Computed values

r²SCAN+D3(BJ)-ATM run on ScSb3Se4Te2 (space group Pm) finished: E_form = -0.6 eV per atom
HSE run on TiHfSb (space group I4mm) finished: calculated band gap = 0.0 eV